Computed values

Crystal  System  Theory  Remark  Result
Si(110) slab with H atoms on the remaining surface sites  band of the antisymmetric C-H stretch of CH3 bonded to Si (2 modes per cell) at the reacting site after the step SiH3CH3(g) → SiH2CH3* + H* (at two bonded surface atoms (bare Si and bare Si)), computational cell 1.3 nm² in area  r2SCAN+rVV10  the product may have lower forms  harmonic wavenumber of the band's lowest mode 3107 cm-1; harmonic wavenumber of the band's highest mode 3111 cm-1
β-Si₃N₄(0001) covered with NH₂ (6.0 nm⁻²) and NH (6.0 nm⁻²)  band of the antisymmetric deformation of SiH3 bonded to N (2 modes per cell) at the reacting site after the step N-H* + SiH3(NiPr2) → N-SiH3* + HNiPr2, computational cell 1.5 nm² in area  r2SCAN+rVV10  such values missed their lab check in r2SCAN+rVV10; the product may have lower forms  harmonic wavenumber of the band's lowest mode 943 cm-1; harmonic wavenumber of the band's highest mode 971 cm-1; harmonic wavenumber (as seen by a field normal to the surface) 970 cm-1; harmonic wavenumber (as seen by a field parallel to the surface) 947 cm-1
clean GaN(10-10)  band of the bend of NH bonded to three Ga (2 modes per cell) at the reacting site after the step H2O(g) → OH* + H* (at two bonded surface atoms (bare Ga and bare N)), computational cell 1.3 nm² in area  r2SCAN+rVV10  the product may have lower forms  harmonic wavenumber of the band's lowest mode 934 cm-1; harmonic wavenumber of the band's highest mode 948 cm-1; harmonic wavenumber (as seen by a field normal to the surface) 948 cm-1; harmonic wavenumber (as seen by a field parallel to the surface) 940 cm-1
α-cristobalite SiO2(101) with 4.9 single silanols per nm²  band of the antisymmetric C-H stretch of CH3 bonded to N (the higher in wavenumber of 2 such; 3 modes per cell) at the reacting site after the step O-H* + HfCp(NMe2)3 → O-Hf(C5H5)(NMe2)2* + HNMe2, 1.6 nm² cell  r2SCAN+rVV10  such values missed their lab check in r2SCAN+rVV10; the product may have lower forms  harmonic wavenumber of the band's lowest mode 3086 cm-1; harmonic wavenumber of the band's highest mode 3109 cm-1; harmonic wavenumber (as seen by a field normal to the surface) 3108 cm-1; harmonic wavenumber (as seen by a field parallel to the surface) 3097 cm-1
Ge(100)-(2×1), with one OH and one H on each dimer, and every OH on the same side of the row  band of the twist of CH2 bonded to C and N (mixed with the rock of CH3 bonded to C; the lower in wavenumber of 2 such; 2 modes per cell) at the reacting site after the step O-H* + Hf(NEtMe)4 → O-Hf(NEtMe)3* + HNEtMe, 1.3 nm² cell  r2SCAN+rVV10  the product may have lower forms  harmonic wavenumber of the band's lowest mode 1287 cm-1; harmonic wavenumber of the band's highest mode 1292 cm-1
hydroxylated m-HfO₂(001) surface at a bridging OH coverage of 7.6 nm⁻²  band of the bend of OH bonded to two Hf (the 3rd highest in wavenumber of 3 such; 2 modes per cell) at the reacting site after the step O-H* + SiMe3(NMe2) → O-SiMe3* + HNMe2, computational cell 1.1 nm² in area  r2SCAN+rVV10  such values missed their lab check in r2SCAN+rVV10; the product may have lower forms  harmonic wavenumber of the band's lowest mode 700 cm-1; harmonic wavenumber of the band's highest mode 717 cm-1
bare α-Al2O3(0001)  band of the C-H stretch of CH3 bonded to N (the 2nd highest in wavenumber of 3 such; 2 modes per cell) at the reacting site after the step SiMe3(NMe2) → SiMe3* + NMe2*, 1.4 nm² cell  r2SCAN+rVV10  such values missed their lab check in r2SCAN+rVV10; the product may have lower forms  harmonic wavenumber of the band's lowest mode 2924 cm-1; harmonic wavenumber of the band's highest mode 2928 cm-1
AlN(101̄0) with 1 ML NH₂ atop surface Al and 1 ML H atop surface N (one per site)  band of the wag of NH2 bonded to Al (mixed with the torsion of NH2 bonded to Al; 5 modes per cell) at the reacting site before the step N-H* + MoO2Cl2 → N-MoO2Cl* + HCl, computational cell 0.9 nm² in area  r2SCAN+rVV10  less sure, as it couples to atoms that were held  harmonic wavenumber of the band's lowest mode 604 cm-1; harmonic wavenumber of the band's highest mode 635 cm-1